First-principles data

Within HSE06+D3(BJ), SrTl2O2 (space group R-3m) is found to have a theoretical largest eigenvalue gap in the neighborhood of the Fermi level of 2.420 eV and a theoretical energy separation between the highest filled and lowest empty states of 2.420 eV.
In3AlSb4 (space group Cm) was studied in HSE06, where its theoretical largest eigenvalue gap in the neighborhood of the Fermi level equals 0.738 eV and its theoretical energy separation between the highest filled and lowest empty states equals 0.738 eV.
CaCrF5 (space group C2/m) was studied in DD-r²SCANH, where its theoretical largest eigenvalue gap in the neighborhood of the Fermi level equals 9.382 eV, its theoretical energy separation between the highest filled and lowest empty states equals 9.382 eV and its maximum site-projected spin moment equals 2.890 Bohr magnetons.
MgCN2 (space group R-3m) was studied in DSH, where its theoretical largest eigenvalue gap in the neighborhood of the Fermi level equals 6.709 eV and its theoretical energy separation between the highest filled and lowest empty states equals 6.709 eV.
Mg4Cd4Se5Te3 (space group Pm) was studied in r²SCAN, where its theoretical largest eigenvalue gap in the neighborhood of the Fermi level equals 1.485 eV and its theoretical energy separation between the highest filled and lowest empty states equals 1.485 eV.
A sheet of CdPSe2S was studied in LDA, where its theoretical largest eigenvalue gap in the neighborhood of the Fermi level equals 1.511 eV and its theoretical energy separation between the highest filled and lowest empty states equals 1.511 eV.
The point defect Se(Be) in orthorhombic BeSiN2 (space group Pna21) (6.25% Se-doped) was studied in LDA, where its theoretical largest eigenvalue gap in the neighborhood of the Fermi level equals 2.039 eV and its theoretical energy separation between the highest filled and lowest empty states equals 2.039 eV.
Within LDA, the point defect Hg(Al) in ScAlN2 (space group Pmc21) (1 of 8 replaced) (remark: doubtful: the moment doesn't fit the electron count, so bands are partly filled on this k-mesh) is found to have a theoretical largest eigenvalue gap in the neighborhood of the Fermi level of 1.585 eV and a theoretical energy separation between the highest filled and lowest empty states of 0.000 eV.
The point defect Cu(Mg) in Mg2SnGeN4 (space group Pmn21) (1 of 8 replaced) was studied in HSE06 (remark: doubtful), where its theoretical largest eigenvalue gap in the neighborhood of the Fermi level equals 2.194 eV.
Mg3CdO4 (space group Cmmm) was studied in HISS, where its theoretical largest eigenvalue gap in the neighborhood of the Fermi level equals 5.094 eV and its theoretical energy separation between the highest filled and lowest empty states equals 5.094 eV.
N substituting for S in Rb2Cu2STe (space group Amm2) (1 in 6) was studied in DD-r²SCANH, where its theoretical largest eigenvalue gap in the neighborhood of the Fermi level equals 2.907 eV, its theoretical energy separation between the highest filled and lowest empty states equals 2.907 eV, its total spin moment m_s of the cell equals 1 Bohr magnetons and its maximum site-projected spin moment equals 0.535 Bohr magnetons.
A neutral Te vacancy (site 9 of 9) in BiSb5Te9 (space group P3m1) (45-atom cell) was studied in r²SCAN+D3(BJ), where its theoretical largest eigenvalue gap in the neighborhood of the Fermi level equals 0.485 eV and its theoretical energy separation between the highest filled and lowest empty states equals 0.485 eV.